Calculated properties

1. SrCd2TeO6 (space group R-3): PBEsol electron band mass 0.28 m₀
2. cesium magnesium gallium selenide CsMg₂GaSe₄ (space group I4̄2m, no. 121): r²SCAN+D3(BJ)-ATM electron band mass 0.21 m₀
3. Ga₃PAsSb (space group C222, no. 21): r²SCAN electron band mass 0.06 m₀
4. Ga₂Al₄P₃Sb₃ (space group P4̄m2, no. 115): AM05 electron band mass 0.13 m₀
5. Ag3C3N3TeS2 (space group Cm): MVS (remark: doubtful) electron band mass 0.55 m₀
6. magnesium beryllium phosphide Mg₂BeP₂ (space group P3m1, no. 156): TASK electron band mass 0.57 m₀
7. RbNaMgO2 (space group C2/c): r²SCAN+D3(BJ) electron band mass 0.37 m₀
8. Li₂Be₂PBi (space group P4mm, no. 99): PBEsol+D3 (remark: doubtful) electron band mass 0.73 m₀
9. LiAgCaPbBr₆ (space group R3, no. 146): TASK electron band mass 1.83 m₀
10. TiSiC₂ (space group R3m, no. 160): rSCAN electron band mass 0.78 m₀
11. LiTiPtGa (space group F-43m): MS-B86bl electron band mass 0.82 m₀
12. calcium niobium oxide Ca₂Nb₂O₇ (space group C2/m, no. 12): r²SCAN (remark: doubtful) electron band mass 2.49 m₀
13. Ge3Si11 (space group I-4m2): SOGGA (remark: doubtful) electron band mass 0.26 m₀
14. calcium scandium oxide CaSc₂O₄ (space group Fd3̄m, no. 227): MS1 electron band mass 0.91 m₀
15. AlAsO₄ (space group P2₁, no. 4): MGGAC electron band mass 0.56 m₀
16. Sc4N2O3 (space group C2/m): PBEsol (remark: doubtful) electron band mass 1.29 m₀